{"formula": "orthorhombic potassium metaniobate", "xc": "DFT-PBE", "bulk modulus [GPa]": 101, "measured": "bulk modulus = 143 GPa (orthorhombic, 300 K, isothermal, Murnaghan fit to 12 GPa, high-pressure X-ray diffraction)"}